First-principles data

| crystal | symmetry | system | theory | remark | result |
|---|---|---|---|---|---|
| monoclinic La3Cu3BiSb3 (lanthanum copper bismuth antimonide) | #5 | - | r²SCAN | - | lattice thermal conductivity along a at 300 K by the Boltzmann equation in r2SCAN 2.21 W/(m K); lattice thermal conductivity along b at 300 K by the Boltzmann equation in r2SCAN 2.10 W/(m K); lattice thermal conductivity along c at 300 K by the Boltzmann equation in r2SCAN 2.20 W/(m K); free path beyond which half of the heat is carried at 300 K by the Boltzmann equation in r2SCAN 31.3 nm; mean lattice thermal conductivity with one isotope of each element at 300 K by the Boltzmann equation in r2SCAN 2.19 W/(m K); share of the heat-carrying phonons' scattering that is by four-phonon collisions at 300 K by the Boltzmann equation in r2SCAN 5.5 % |
| cubic K2LiCoH6 (potassium lithium cobalt hydride) | #225 | - | r2SCAN+rVV10 | - | volume 11 Å³ per atom |
| tetragonal Tb4MgAs4Te | #82 | temperature: 300 | Boltzmann equation in PET-OMat, on a structure that the potential relaxed and DFT didn't | without scattering by electrons; metallic, and in good metals electrons carry most of the heat; the lattice part leaves out scattering by electrons, so may be too high | lattice thermal conductivity along b at 300 K by the Boltzmann equation in a learned potential 2.88 W/(m K); lattice thermal conductivity along c at 300 K by the Boltzmann equation in a learned potential 3.37 W/(m K) |
| hexagonal TaNbN2 (tantalum niobium nitride) | #187 | - | r²SCAN | - | volume 11 Å³ per atom |
| monoclinic Mn3FeNi6 intermetallic | #8 | - | r²SCAN | - | density 8.32 g/cm³; cohesive energy 4.37 eV/atom; states at Fermi level 0.497 per eV per atom |
| cubic Ba3HgAl2O5Te | #198 | - | r²SCAN | - | bulk modulus 75 GPa |
| orthorhombic SnGeSeS | #31 | - | r²SCAN | - | mean hole mass within the layers in r2SCAN 0.38 mₑ |
| monoclinic Sr2HgWO6 (strontium mercury tungsten oxide) | #14 | - | SCAN | - | formation energy -2.4 eV per atom |
| orthorhombic Sn2GeTe3 | #36 | temperature: 600, bands: hse06, carriers: holes, doping: 19 | strained cells' levels (r2SCAN, without spin-orbit coupling) | - | holes' deformation potential 4.2 eV |
| rhombohedral Ti3NbB3O13 | #146 | - | r²SCAN | - | formation energy -2.9 eV per atom |
| tetragonal YTaRu4Ge2 (yttrium tantalum ruthenium germanide) | #123 | - | r²SCAN | - | volume 15 Å³ per atom |
| hexagonal MgHfSe2 (magnesium hafnium selenide) | #194 | - | r2SCAN+rVV10 | - | magnetic moment 0.0 μB per atom |
| K3Mo2O7Br | P63/mmc | - | r2SCAN+rVV10 | - | magnetic moment 0.0 μB per atom |
| orthorhombic Ag3PbGe2Si2P6 | #42 | - | HSE06 | - | calculated band gap 0.8 eV |
| tetragonal TiCdAl38Sb40 (titanium cadmium aluminum antimonide) | #81 | - | r2SCAN+rVV10 | - | shear modulus 30 GPa; Young's modulus 76 GPa |
| rhombohedral RhBO3 (10-14) surface | #167 | - | r²SCAN | - | ionization energy 6.3 eV |